Calculated properties

Formula & Space group & System & Method & Remark & Result \\
\hline
Hf$_{3}$O$_{12}$Sc$_{4}$ & P-1 & F interstitial & r2SCAN, against HSE06's band edges & - & defect donor level below the conduction band edge 4.55 eV; acceptor energy level E$_{A}$ measured from the top of the valence band 1.47 eV \\
double perovskite CrO$_{6}$Sr$_{2}$Ta (110) & - & - & r2SCAN+U & - & surface energy γ 1.64 J/m2 \\
Ga$_{2}$Te$_{3}$ & Imm2 & - & r2SCAN+rVV10 & - & shear modulus 19 GPa; elastic modulus (E) 47 GPa \\
AgCu$_{9}$ (110) & Pmmm & - & DFT (r2SCAN) & - & WF 4.76 eV \\
alpha-MnAs & P63/mmc & elements: metals & DFT (r2SCAN) & another defect is cheaper & lowest antisite pair formation energy 4.13 eV \\
GaN & - & - & the study of doping limits (r2SCAN, against HSE06's band edges) & - & depth of the n-type pinning level below the bottom of the conduction band -1.21 eV; p-type Fermi level limit above E$_{v}$ 0.14 eV \\
Sb$_{31}$Sc$_{32}$Zn & Im-3m & nonmagnetic calculation & DFT (r2SCAN) & - & mass per unit volume 5.79 g cm⁻³; atomisation energy per atom 3.94 eV/atom; total density of states (TDOS) at E$_{F}$ 0.876 per eV per atom \\
SeTe$_{2}$ & P3m1 & - & r2SCAN+D4 & - & bulk modulus B 26 GPa \\
N$_{12}$RhTa$_{11}$ (110) & C2 & - & DFT (r2SCAN) & - & surface energy γ 2.65 J/m2 \\
AgCuZnSiTe4 & I-4 & temperature: 300, doping: 20 & DFT (r2SCAN) & - & complexity factor N$_{v}$*K* at an electron doping level of 10²⁰ cm⁻³ and T = 300 K 2.3; peak σS² along the most favorable axis relative to σS² along the least favorable axis at equal n-type doping (300 K) 1.5; p-type Fermi surface complexity factor N$_{v}$*K* at 10²⁰ cm⁻³ and 300 K 1.6; p-type power factor anisotropy at 300 K (best-axis peak over worst-axis value at the same doping) 1.0 \\
Ag$_{7}$Al$_{8}$Mg$_{16}$NaTe$_{32}$ & I-42m & - & HSEsol & - & calculated E$_{g}$^SOC 2.43 eV; mass per unit volume 4.48 g cm⁻³; formation energy with respect to competing phases 8 meV atom⁻¹ \\
FeSiTi & Pnma & - & DFT (r2SCAN) & - & formation energy from the elements -0.65 eV/atom \\
HfCoSi & Pnma & (201) surface & DFT (r2SCAN) & - & WF 4.05 eV \\
LiI·H$_{2}$O & Pmma & - & r2SCAN+rVV10 & - & net magnetic moment μ 0.00 μB/atom \\
Bi2FeGaO6 & P1 & - & r2SCAN+U & - & formation energy from the elements -1.64 eV/atom \\
Mg3CdO4 & Pmn21 & - & DFT (r2SCAN) & - & formation energy from the elements -2.44 eV/atom \\
Cu$_{2}$HgSe$_{2}$SnTe$_{2}$ (100) & C2 & - & r2SCAN+rVV10 & - & surface energy γ 0.40 J/m2 \\
HfBeB & P63/mmc & - & DFT (r2SCAN) & - & mass per unit volume 9.78 g cm⁻³; formation energy with respect to competing phases 15 meV atom⁻¹; atomisation energy per atom 6.10 eV/atom; total density of states (TDOS) at E$_{F}$ 0.32 per eV per atom \\
SbScZr$_{2}$ (211) & P4$_{2}$/mmc & - & r2SCAN+rVV10 & - & WF 3.42 eV \\
Ge$_{2}$Pd$_{5}$ & C2/c & N interstitial & DFT (r2SCAN) & - & V(host + one N atom) − V(host) 6.3 Å3; net cell magnetic moment change ΔM for one added N atom 0.00 Bohr magnetons \\
Al$_{5}$CuRh$_{6}$ (110) & Cmmm & - & DFT (r2SCAN) & - & surface energy γ 2.46 J/m2 \\
CaF$_{6}$Pt & R-3 & gap: HSE06, wavelength: 589, thickness: 500 & r2SCAN with independent particles and HSE06's gap & - & polarization anisotropy of the absorption onset 0.07 eV; linear absorption coefficient at a wavelength of 589 nm 0.00 per μm; theoretical maximum solar cell efficiency for a film 500 nm thick 0.0 %; ε$_{∞}$ (IPA) 2.50; Abbe number (ν$_{d}$) 50.7 \\
AsGe & C2/m & - & DFT (r2SCAN) & - & electronic contribution to the dielectric constant from r2SCAN 17.14 \\
F$_{19}$Fe$_{10}$O & Amm2 & - & r2SCAN+U+rVV10 & - & maximum magnetic moment on an individual atom 3.94 Bohr magnetons; magnetic polarization J 0.03 T; FM stabilisation energy against the most favourable competing order -38 meV per magnetic atom \\
Co$_{4}$Ge$_{4}$HMg$_{4}$ & P-42m & - & DFT (r2SCAN) & - & mass per unit volume 5.61 g cm⁻³; atomisation energy per atom 3.49 eV/atom; total density of states (TDOS) at E$_{F}$ 0.293 per eV per atom \\
Ho$_{3}$O$_{6}$Sc & R-3 & - & hybrid DFT (HSE06) & 4f levels left out & calculated E$_{g}$^dir 6.09 eV \\
Ag2In2TeSe3 & C2 & - & r2SCAN+rVV10 & - & formation energy from the elements -0.45 eV/atom \\
Bi$_{4}$CdSe$_{7}$ & P-3m1 & - & HSE06+D3 & - & calculated E$_{g}$^dir 0.68 eV; calculated E$_{g}$^SOC 0.00 eV; mass per unit volume 7.88 g cm⁻³; formation energy with respect to competing phases 0 meV atom⁻¹ \\
Al$_{7}$La$_{2}$ (10-11) & P-3m1 & - & DFT (r2SCAN) & - & WF 4.11 eV \\
Zr5Te6 & P-3m1 & - & r2SCAN+rVV10 & - & calculated E$_{gap}$ 0.00 eV \\
HfSi$_{2}$Ta$_{3}$ (100) & Fmm2 & - & DFT (r2SCAN) & - & WF 4.52 eV \\
HfZrO4 & P21/c & (11-1) surface & r2SCAN+rVV10 & - & VBM depth below vacuum 7.19 eV \\